HfCo2Si2 [I4/mmm, tetragonal], (100) facet, 7.4 Å film | PBEsol | electronic density of states near the Fermi level (within about 0.2 eV) 0.974 states/eV per atom
Ga4PAs2Sb [Cm], (010) surface, 6.2 Å film | PBE | surface energy σ 0.56 J m⁻²
MnBe3 [Pm-3m, cubic], (111) facet, 7.4 Å film | r²SCAN (remark: doubtful) | electron work function 4.96 eV
tantalum disilicide [I4/mmm, tetragonal], (100) facet, 9.8 Å film | PBE | electronic density of states near the Fermi level (within about 0.2 eV) 0.636 states/eV per atom